First-principles data

Formula & Space group & Case & observed & Theory & Remark & Result \\
\hline
Ge3N4 & I-43d, No. 220 & - & Ge3N4 (phase not stated): formation enthalpy = -15.7 kcal/mol (298 K) & r2SCAN meta-GGA & doubtful: it includes the strain energy of another functional's geometry & formation energy -0.09 eV per atom \\
Ga3Li & Pm-3m, No. 221 & -2.4% biaxial strain in the (111) plane, other dimensions held & - & DFT-LDA & doubtful & mean Fermi velocity 12.92 10⁵ m/s \\
GeHfCSn & P3m1, No. 156 & - & - & rev-vdW-DF2 & - & density 7.941 g/cm³; mean distance to the nearest neighbour 2.351 Å; lattice constant a 3.457 Å; lattice constant c 15.43 Å; mean distance from the Hf site to its first shell of neighbours 2.538 Å \\
NiFe2 & Fm-3m & - & - & DFT (PBEsol) & - & largest spin moment on one atom 2.727 μB; Drude plasma energy (mean over directions) 5.365 eV; resistivity times mean free path, ρλ (mean over directions) 7.544 10⁻¹⁶ Ω m² \\
W4S3Se5 & Cm & -1.5% biaxial strain in the (100) plane & - & GFN1-xTB (tight binding) & - & computed band gap 1.44 eV \\
LiCuS & P-42m, No. 111 & - & - & PBE0 & doubtful: it includes the strain energy of another functional's geometry & energy relative to the F-43m order 18.08 meV/atom \\
TaNbCN & P3m1, No. 156 & - & - & PET-OMat-S (machine-learned potential) & without LO-TO splitting & highest zone-center phonon 675 cm⁻¹ \\
GeHf2N4 & I-42d, No. 122 & - & - & DFT (PBE) & - & density 8.850 g/cm³; mean distance to the nearest neighbour 1.933 Å; lattice constant a 7.395 Å; lattice constant c 6.666 Å; mean distance from the Hf site to its 4 nearest neighbours 2.131 Å \\
HfZrTa3NbC6 & Cm, No. 8 & +2.25% uniaxial strain along [001], other dimensions held & - & r²SCAN+rVV10 & - & density of states within about 0.4 eV of the Fermi level 0.292 states/eV per atom \\
K4Cd2CS2 & P4/mmm, No. 123 & at 0.5 GPa & - & r2SCAN meta-GGA & - & computed band gap 0.00 eV \\
SbB3N4 & Pmm2, No. 25 & - & - & PBE+D3(BJ) & - & volume 13.1 Å³ per atom \\
Y3AlO6 & R3 & +0.8% biaxial strain in the (0001) plane & - & CHGNet 0.3.0 (machine-learned potential) & - & energy relative to the unstrained cell 1.432 meV/atom; mean in-plane stress, positive in tension 2.171 GPa \\